DFT results

Compound, System, Method, Remark, Result
amorphous Zn48In39Sn13 oxide, -, r2SCAN+rVV10, a learned potential made the glass; this method failed its lab check; its conductivities tend to be low, Allen-Feldman thermal conductivity at 100 K 0.465 W/m-K; Allen-Feldman thermal conductivity at 150 K 0.603 W/m-K; Allen-Feldman thermal conductivity at 200 K 0.698 W/m-K; Allen-Feldman thermal conductivity at 250 K 0.762 W/m-K; Allen-Feldman thermal conductivity at 400 K 0.858 W/m-K; Allen-Feldman thermal conductivity at 500 K 0.886 W/m-K
amorphous HfO2, "Os on Hf's site, mean over sites", HSE06, this method missed its lab check; a learned potential made the glass, "vertical level position in the gap measured from E_V, charge change 0 to +1 1.72 eV; energy separation from the vertical 0 → +1 level up to the conduction band edge 3.89 eV; vertical level position in the gap measured from E_V, charge change 0 to -1 4.46 eV; energy separation from the vertical 0 → -1 level up to the conduction band edge 1.15 eV; vertical level position in the gap measured from E_V, charge change -1 to 0 2.40 eV; energy separation from the vertical -1 → 0 level up to the conduction band edge 3.22 eV"
amorphous Mg-doped In2O3 (15 cation % Mg), -, r2SCAN+rVV10, a learned potential made the glass, Cahill-Pohl lower limit to the thermal conductivity at 300 K 0.90 W/m-K; Cahill minimum lattice thermal conductivity κ_min at high temperature 1.0 W/m-K; longitudinal wave velocity 4.98 km s⁻¹; shear sound velocity 2.55 km s⁻¹
amorphous Si75Zr25 oxynitride with 40% N, -, r2SCAN+rVV10, a learned potential made the glass, high-frequency relative permittivity (ε_∞) 3.66; static dielectric constant κ 9.90